At the r2SCAN level, interstitial-type O defect near the boundary of non-crystalline Al2O3 on non-crystalline In3GaZn2O8 (amorphous Al2O3 layer, 1.5 Å away from interface 2, bonded to 2 oxygen when the charge is +2, and to 2 aluminum and 1 gallium when it is -2) (remark: one site in one model; shallow levels aren't counted; the defect moves or rebonds away from this site; its depth differs with its charge) shows an equilibrium trap charge state with E_F at E_v of a-In3GaZn2O8 of 1 e and a stable charge state at the CBM of amorphous In3GaZn2O8 of -2 e.
At the HSE06 level, Zn_Hf near the a-HfO2/a-In3GaZn2O8 interface (6-coordinated site (all O) in amorphous In3GaZn2O8, 0.1 Å away from interface 1) (remark: one site in one model; shallow levels aren't counted) shows an equilibrium trap charge state with E_F at E_v of a-In3GaZn2O8 of 0.00 e and a stable charge state at the CBM of amorphous In3GaZn2O8 of -2 e.